gas-phase reaction NH3 + Si(OH)3(Si(OH)3) → SiH(OH)3 + Si(OH)3(NH2), second reactant: a molecular model of an oxygen vacancy, which is an Si-Si bond; surface modeled: silica by transition-state theory with Eckart tunneling on PBE0-D3(BJ)//ωB97X-D3(BJ) (remark: not checked against measurements; another of the model's groups binds in the highest saddle, which may lie too low; one step's saddle wasn't found in DFT) => log10 of the bimolecular rate constant in cm³/(molecule·s) at 100 °C (high-pressure limit) -25.7, log10 of the bimolecular rate constant in cm³/(molecule·s) at 200 °C (high-pressure limit) -23.3, log10 of the bimolecular rate constant in cm³/(molecule·s) at 300 °C (high-pressure limit) -21.7, log10 of the bimolecular rate constant in cm³/(molecule·s) at 400 °C (high-pressure limit) -20.6